Relaxed structures from a DFT study of an Al vacancy near the interface of Si3N4 on the polar faces of Al0.25Ga0.75N

They can include metastable forms and reference structures, such as a clean host or a free molecule. Learned potentials proposed many of the starting structures, and made any amorphous part.

A periodic cell (Al39Ga110H42N292Si100, charge -3), relaxed in HSE06:
583
Lattice="11.0371 11.4701 0 -11.9201 11.4701 0 -0.3003 -0.2072 23.7841" pbc="T T T"
H -4.185 10.324 0.027
H 7.339 10.322 0.021
N 0.011 6.656 0.494
N 9.738 12.648 0.453
N -1.707 12.672 0.475
N -0.394 18.103 0.534
N -2.331 4.42 0.667
N -2.73 15.884 0.678
N -5.796 16.497 0.741
N 0.588 3.465 0.827
N 2.116 8.97 0.79
N -0.919 9.692 0.838
N -7.163 11.057 0.77
N 4.313 11.077 0.77
N -4.895 13.458 0.809
N 6.556 13.454 0.806
N 3.394 14.185 0.832
N 0.316 14.998 0.837
N 5.638 16.5 0.765
N -1.345 21.149 0.841
N -3.179 7.38 0.922
N -6.233 8.036 0.925
N 5.303 8.095 0.857
N -7.977 14.093 0.856
N -3.595 18.843 0.932
N 1.686 20.367 0.86
N -4.008 10.425 1.014
N 7.493 10.432 1.01
N -10.281 11.881 0.968
N 1.2 11.907 0.957
N 2.66 17.275 0.967
Ga 8.326 13.975 1.227
Al 0.424 1.709 1.347
N 3.124 5.912 1.256
Ga 1.758 7.106 1.293
Ga -1.338 7.857 1.34
Al -2.23 10.974 1.328
Al 9.27 10.982 1.324
Ga -3.168 13.974 1.26
Ga -1.77 19.334 1.347
Ga -0.495 4.853 1.388
Ga -3.642 5.576 1.44
Al 4.833 6.315 1.402
Al -10.628 10.2 1.441
Al 0.838 10.21 1.426
Ga 6.11 11.744 1.421
Ga -5.391 11.763 1.421
Ga -8.559 12.414 1.448
Ga 2.931 12.357 1.44
Al -0.032 13.157 1.364
Ga -6.263 14.656 1.396
Ga 5.256 14.661 1.4
Ga -0.962 16.348 1.399
Ga 1.352 18.525 1.382
Ga -7.572 9.338 1.502
Ga 3.902 9.3 1.478
Ga 2.144 15.563 1.463
Ga -4.081 17.04 1.452
Al 4.323 17.739 1.461
Ga -4.492 8.637 1.551
Ga 7.013 8.646 1.555
Ga 3.026 5.725 3.219
N -2.247 10.943 3.244
N 9.234 10.937 3.244
N 0.352 1.735 3.273
N -2.685 2.516 3.251
N -0.53 4.86 3.304
N 4.975 6.356 3.315
N 1.642 7.182 3.304
N -1.395 7.849 3.299
N 0.864 10.095 3.333
N -0.075 13.233 3.28
N -3.104 13.987 3.267
N -0.937 16.319 3.312
N -1.807 19.312 3.305
N 0.425 21.54 3.347
N -3.66 5.55 3.367
N -7.576 9.313 3.429
N 3.902 9.309 3.408
N -5.387 11.676 3.376
N 6.09 11.674 3.372
N -8.42 12.397 3.399
N 3.061 12.423 3.387
N -6.221 14.791 3.362
N 5.223 14.792 3.36
N 2.143 15.522 3.411
N -4.055 17.01 3.374
N 4.385 17.796 3.382
N 1.298 18.58 3.38
N -4.534 8.617 3.46
N 6.969 8.628 3.46
Ga -1.371 1.246 3.943
Ga 0.803 3.519 3.919
N 2.586 4.039 3.879
Ga -2.267 4.29 3.945
Ga -0.925 9.642 3.93
Ga -10.227 11.929 3.916
Ga 1.252 11.917 3.92
Ga -1.813 12.712 3.949
Ga -4.914 13.489 3.929
Ga 6.568 13.482 3.921
Al 2.605 17.298 3.925
Ga -1.367 21.123 3.937
Ga -0.026 6.605 3.994
Ga -3.149 7.343 3.979
Al -6.261 8.079 4.019
Al 5.224 8.058 4.013
Al 2.137 8.833 3.992
Ga -4.025 10.44 3.97
Ga 7.465 10.438 3.974
Ga -7.131 11.143 4.042
Ga 4.35 11.123 4.027
Ga -7.994 14.216 3.958
Ga 3.472 14.219 3.99
Ga 0.37 14.993 3.97
Ga -2.7 15.756 3.96
Al -5.815 16.523 3.977
Al 5.652 16.525 3.976
Ga -0.469 18.081 3.999
Ga -3.587 18.81 3.98
Al 1.704 20.326 4.004
N -1.387 1.219 5.901
N 0.707 3.523 5.924
N -2.241 4.304 5.904
N -3.147 7.361 5.92
N -6.283 8.122 5.901
N 5.212 8.144 5.895
N -9.309 8.847 5.909
N 2.162 8.873 5.9
N -0.94 9.653 5.887
N -4.049 10.453 5.928
N 7.429 10.458 5.929
N -10.222 11.928 5.902
N 1.258 11.939 5.897
N -1.809 12.696 5.904
N -4.906 13.421 5.91
N 6.548 13.427 5.902
N -7.961 14.166 5.943
N 3.458 14.219 5.935
N 0.341 15.017 5.927
N -2.652 15.769 5.913
N -5.792 16.511 5.869
N 5.663 16.511 5.865
N 2.56 17.311 5.855
N -3.575 18.831 5.922
N -1.38 21.12 5.893
N -0.038 6.563 5.952
N -7.096 11.111 5.997
N 4.373 11.128 5.985
N -0.466 18.028 5.952
N 3.019 5.92 6.055
Ga 2.586 4.096 6.171
Ga -2.709 2.501 6.506
Al -0.493 4.8 6.523
Ga -3.603 5.558 6.497
Ga -6.701 6.317 6.516
Ga 4.767 6.32 6.513
Al 1.733 7.097 6.508
Ga -1.359 7.868 6.531
Ga -4.499 8.644 6.504
Ga 6.977 8.645 6.502
Al -7.578 9.362 6.526
Al 3.897 9.352 6.518
Ga 0.839 10.146 6.543
Ga -10.641 10.154 6.546
Ga -2.262 10.914 6.543
Ga 9.214 10.919 6.544
Al -5.367 11.685 6.53
Al 6.11 11.681 6.527
Ga -3.149 13.968 6.515
Ga -6.243 14.728 6.534
Ga 5.234 14.725 6.53
Ga 2.135 15.519 6.522
Al -0.93 16.273 6.529
Ga -4.045 17.026 6.499
Al 1.285 18.565 6.494
Ga -1.805 19.345 6.535
Ga 0.39 1.749 6.555
Ga -8.457 12.438 6.565
Ga 3.019 12.428 6.559
Ga -0.048 13.208 6.559
N 2.611 3.988 8.446
N -0.498 4.799 8.429
N -3.655 5.555 8.439
N 1.695 7.131 8.415
N -7.553 9.323 8.421
N 3.925 9.331 8.418
N -5.377 11.685 8.441
N 6.098 11.687 8.438
N -0.92 16.261 8.428
N -4.077 17.024 8.441
N 1.288 18.563 8.387
N 0.415 1.69 8.537
N -2.722 2.502 8.457
N -6.651 6.313 8.481
N 4.863 6.325 8.506
N -1.384 7.918 8.48
N -4.535 8.627 8.454
N 6.954 8.631 8.455
N -10.63 10.186 8.527
N 0.844 10.202 8.525
N -2.265 10.917 8.5
N 9.214 10.914 8.502
N -8.493 12.457 8.536
N 2.985 12.472 8.528
N -0.02 13.175 8.535
N -3.153 13.972 8.463
N -6.271 14.755 8.504
N 5.192 14.754 8.494
N 2.175 15.477 8.487
N -1.81 19.38 8.482
Ga -2.275 4.311 9.025
Ga 3.016 5.789 8.986
Ga -0.044 6.607 9.028
Ga -3.166 7.36 9.014
Al -6.255 8.088 9.029
Al 5.228 8.086 9.029
Ga -2.717 15.78 9.029
Ga -0.478 18.075 9.026
Ga -3.606 18.83 9.015
Ga -1.384 1.24 9.103
Ga 0.877 3.524 9.081
Al -5.37 5.032 9.05
Ga -9.322 8.859 9.107
Ga 2.152 8.861 9.113
Ga -4.05 10.409 9.082
Ga 7.431 10.408 9.081
Ga -7.167 11.136 9.059
Ga 4.313 11.129 9.058
Ga -1.829 12.706 9.108
Ga -4.938 13.472 9.088
Ga 6.544 13.468 9.086
Al -8.038 14.245 9.062
Al 3.46 14.226 9.1
Ga 0.406 14.987 9.13
Al -5.808 16.506 9.051
Ga 2.583 17.285 9.09
Ga -0.917 9.693 9.184
Al -10.199 11.927 9.162
Al 1.279 11.925 9.166
Ga -1.358 21.165 9.186
N -5.352 5 10.947
N -3.14 7.38 10.927
N -6.268 8.082 10.92
N 5.215 8.096 10.924
N -3.575 18.851 10.929
N -2.288 4.312 10.955
N 2.962 5.845 11.001
N -0.028 6.643 10.958
N -7.209 11.042 11.006
N 4.267 11.051 11.005
N -8.013 14.232 10.99
N 3.462 14.236 11.003
N -2.72 15.783 10.958
N -5.784 16.469 10.951
N 2.523 17.312 11.041
N -0.458 18.112 10.953
N -1.412 1.295 11.053
N 0.816 3.497 11.118
N -9.3 8.805 11.08
N 2.178 8.815 11.087
N -4.046 10.408 11.051
N 7.433 10.412 11.051
N -10.229 11.921 11.096
N 1.248 11.925 11.095
N -1.848 12.765 11.056
N -4.876 13.446 11.067
N 6.596 13.45 11.063
N 0.381 14.968 11.131
N -0.922 9.755 11.214
N -1.361 21.224 11.213
Ga -0.505 4.859 11.512
Ga 4.769 6.269 11.526
Ga -0.951 16.336 11.524
Al 0.356 1.718 11.633
Al -2.691 2.578 11.573
Ga -3.615 5.618 11.579
Ga -6.696 6.27 11.557
Ga -1.382 7.897 11.602
Ga -4.496 8.594 11.563
Ga 6.983 8.595 11.562
Al -7.552 9.265 11.597
Al 3.926 9.266 11.599
Ga -5.454 11.637 11.589
Ga 6.025 11.636 11.589
Al -0.086 13.179 11.645
Al -3.133 14.048 11.575
Ga -6.254 14.698 11.611
Ga 5.23 14.698 11.623
Ga -4.061 17.089 11.58
Ga -1.823 19.371 11.601
Ga 2.604 4.067 11.741
Al 1.673 7.066 11.654
Ga -2.346 11.025 11.748
Ga 9.134 11.029 11.744
Ga -8.437 12.446 11.688
Ga 3.038 12.436 11.7
Al 1.227 18.543 11.675
Ga 2.163 15.528 11.779
Ga -10.534 10.122 11.86
Ga 0.942 10.116 11.864
H 0.229 1.512 13.214
H -0.2 12.986 13.225
H -8.172 12.598 13.282
H 3.28 12.597 13.287
N -2.542 2.944 13.383
N -0.688 5.197 13.449
N 5.002 6.103 13.439
N -5.828 11.485 13.423
N 5.653 11.494 13.424
N -2.974 14.415 13.384
N -3.407 5.765 13.498
N -6.474 6.101 13.457
N 1.384 7.156 13.54
N -1.498 7.812 13.497
N -4.507 8.272 13.453
N 6.975 8.274 13.453
N -1.124 16.668 13.454
N -3.843 17.237 13.498
N 0.945 18.623 13.549
N -1.934 19.281 13.496
N 2.94 4.279 13.64
N -7.428 8.684 13.555
N 4.051 8.687 13.556
N -6.357 14.608 13.727
N 5.126 14.609 13.733
N 2.504 15.747 13.659
N -9.91 9.829 13.816
N 1.568 9.832 13.82
N -2.905 11.476 13.81
N 8.574 11.476 13.811
H -0.022 4.533 13.868
Si -2.327 4.564 13.925
H -7.22 9.618 13.943
H -5.388 14.862 13.944
H 6.097 14.862 13.946
Si -2.768 16.034 13.928
H -0.46 16.004 13.877
Si -3.091 7.407 14.008
Si -5.997 7.612 14.041
Si 5.481 7.608 14.032
H 4.257 9.617 13.951
Si -3.531 18.878 14.006
Si -0.222 6.837 14.107
Si -0.662 18.309 14.114
Si -7.382 16.123 14.197
Si 4.104 16.12 14.215
H 0.444 2.648 14.295
Si 2.375 8.343 14.307
H 0.006 14.119 14.303
Si 1.935 19.816 14.314
H -2.167 10.983 14.36
H 9.313 10.984 14.361
Si -6.331 12.821 14.438
Si -4.531 11.199 14.489
Si 6.952 11.196 14.489
Si 5.162 12.822 14.451
Si -3.086 13.196 14.566
Si 8.397 13.196 14.566
N 0.55 3.386 15.001
N 0.111 14.857 15.008
Si 2.169 3.909 15.107
Si -10.586 10.601 15.109
Si 0.894 10.602 15.115
N -4.668 12.864 15.14
Si 1.729 15.375 15.124
N 6.816 12.861 15.151
N -10.4 12.273 15.372
N 1.082 12.274 15.382
N -0.808 10.653 15.535
N -1.252 22.12 15.53
N -2.276 4.314 15.593
N -2.716 15.787 15.595
N 5.681 7.656 15.746
N -3.026 7.854 15.715
N -8.56 14.216 15.693
N 2.922 14.213 15.705
N -3.463 19.325 15.713
N -1.381 1.837 15.765
N -5.799 7.658 15.752
N -4.898 10.186 15.788
N 6.582 10.182 15.786
N -7.27 11.945 15.764
N 4.214 11.945 15.77
N -1.822 13.308 15.763
N -0.397 6.788 15.861
N -7.235 16.313 15.931
N 4.251 16.306 15.947
N -0.835 18.259 15.866
Si -0.862 3.458 16.021
N -8.681 8.044 16.005
N 2.8 8.048 16.002
Si -1.306 14.928 16.024
Si -0.1 0.807 16.135
Si -0.543 12.279 16.137
Si -8.904 12.657 16.136
Si 2.579 12.652 16.143
H -2.435 5.104 16.201
N 1.933 5.257 16.239
H -2.878 16.577 16.203
Si -4.454 8.596 16.29
Si 7.026 8.59 16.286
N 1.497 16.724 16.251
Si -1.681 7.581 16.747
Si -7.116 7.935 16.744
Si 4.365 7.929 16.741
N -10.203 10.02 16.745
Si -2.121 19.054 16.749
N 1.278 10.023 16.753
Si -6.219 10.877 16.778
Si 5.264 10.868 16.777
Si -7.398 14.824 16.826
Si 4.082 14.817 16.841
H -5.509 13.541 16.927
H 5.962 13.528 16.922
Si 3.425 5.4 17.045
Si 0.481 5.75 17.001
Si 0.042 17.222 17.005
Si 2.989 16.868 17.055
Si -0.372 10.202 17.155
Si -0.814 21.671 17.151
Si -8.977 9.164 17.448
Si 2.503 9.158 17.446
N -7.248 9.58 17.367
N 4.235 9.577 17.371
N -0.416 4.213 17.463
N -0.855 15.684 17.464
N -6.244 13.844 17.567
N 5.238 13.833 17.577
H -4.663 6.048 17.683
H -5.11 17.525 17.692
N -1.191 8.919 17.785
N -9.352 12.837 17.774
N 2.143 12.831 17.787
N -1.626 20.385 17.788
N -0.15 0.313 17.857
N -2.077 6.43 17.942
N 4.044 6.705 17.945
N -0.59 11.79 17.861
N -2.521 17.902 17.942
N 3.603 18.177 17.948
N 3.483 4.013 18.045
N -4.412 8.781 18.002
N 7.074 8.773 18
N -5.108 11.605 18.034
N 6.396 11.596 18.03
N 3.042 15.478 18.056
H -9.906 12.102 18.184
H 1.588 12.094 18.192
N 0.6 6.752 18.428
N 0.157 18.22 18.436
H 8.322 13.607 18.484
Si -3.55 5.994 18.647
Si -4.135 10.378 18.73
Si 7.364 10.365 18.73
H -3.231 13.628 18.662
Si -3.993 17.464 18.65
Si -9.236 14.201 18.794
Si 2.226 14.203 18.799
Si -1.42 3.892 18.91
Si -1.862 15.365 18.901
N -1.824 2.209 18.965
Si -6.078 12.771 19.015
Si 5.454 12.756 19.01
N -2.269 13.686 18.976
N -3.128 4.432 19.2
Si -0.908 6.513 19.231
N -9.377 8.849 19.182
N 2.105 8.844 19.18
N -3.566 15.902 19.192
Si -1.355 17.988 19.228
Si -1.108 0.691 19.287
N -2.516 10.682 19.344
N 8.974 10.676 19.346
Si -1.562 12.158 19.279
Si -1.389 9.299 19.484
Si -1.815 20.773 19.49
Si -4.985 8.133 19.566
Si 6.496 8.128 19.566
Si 4.27 6.27 19.669
Si 3.826 17.753 19.671
N 1.343 3.033 19.849
Si 1.598 7.26 19.783
N -6.962 11.38 19.802
N 4.531 11.409 19.803
N 0.854 14.503 19.825
Si 1.156 18.741 19.787
N -0.535 4.976 19.922
N -8.025 13.728 19.897
N -0.99 16.453 19.927
N 3.372 13.764 19.974
N -6.497 16.367 20.015
N 4.967 16.377 20.016
N 2.564 5.864 20.125
N -3.994 6.863 20.088
N -6.592 7.928 20.115
N 4.89 7.925 20.112
N 2.114 17.335 20.121
N -4.424 18.336 20.095
N -1.598 7.776 20.161
N -4.844 9.757 20.168
N 6.633 9.755 20.163
N -5.505 13.95 20.224
N 5.948 13.96 20.221
N -2.028 19.248 20.167
Si -4.381 4.061 20.298
Si -4.814 15.521 20.293
N -0.036 9.893 20.422
Si -9.76 10.072 20.429
Si 1.711 10.063 20.417
N -9.786 11.799 20.353
N 1.69 11.791 20.355
N -0.47 21.364 20.437
Si 1.129 4.65 20.493
Si 0.678 16.132 20.47
Si 4.777 9.742 20.648
Si -7.019 14.827 20.626
Si 4.446 14.841 20.613
Si -6.709 9.743 20.658
Si -8.152 12.198 20.655
Si 3.324 12.201 20.654
Si 1.133 1.605 20.941
H -0.391 10.704 20.943
Si 0.68 13.07 20.909
H -0.827 22.185 20.945
N -0.487 0.934 20.993
N -0.934 12.401 21
Si -2.799 7.364 21.317
H 0.134 8.209 21.328
Si -3.232 18.847 21.321
H -0.292 19.695 21.349
N 0.678 7.35 21.374
N 0.249 18.832 21.395
N -8.349 9.88 21.524
N 3.134 9.896 21.509
Si -4.228 10.088 21.771
Si 7.255 10.099 21.764
N -4.161 4.336 22.028
N -3.544 11.74 22.033
N 7.917 11.748 21.988
N -4.563 15.794 22.022
N 0.757 4.822 22.189
N -1.958 6.016 22.183
N -3.292 8.735 22.165
N 8.191 8.746 22.166
N -5.956 10.149 22.249
N 5.522 10.151 22.242
N 0.328 16.3 22.181
N -2.374 17.502 22.21
N -1.432 3.032 22.318
H 7.108 12.304 22.278
N -7.854 12.416 22.31
N 3.621 12.411 22.328
N -7.421 15.112 22.262
N 4.052 15.116 22.264
Si -1.689 1.274 22.377
N 1.675 2.294 22.417
H -6.052 6.139 22.394
H 5.468 6.123 22.372
H -4.34 12.279 22.392
Si -2.108 12.719 22.395
N 1.223 13.769 22.392
N -1.807 14.502 22.381
Si -0.195 6.225 22.486
Si -0.61 17.711 22.5
Si -2.539 4.384 22.683
Si -2.961 15.873 22.692
Si -7.433 10.843 22.814
Si 4.051 10.831 22.81
Si -6.154 16.206 22.79
Si 5.306 16.225 22.797
Si 2.976 13.881 22.899
Si -0.075 14.819 22.899
Si 0.388 3.346 22.962
Si -8.49 13.88 22.989
H 5.053 7.986 23.628
H 1.892 8.791 23.557
H -1.26 9.463 23.6
H 1.454 20.161 23.624
H -1.681 20.935 23.604
H -3.53 7.332 23.697
H -6.504 7.886 23.691
H -3.957 18.79 23.708
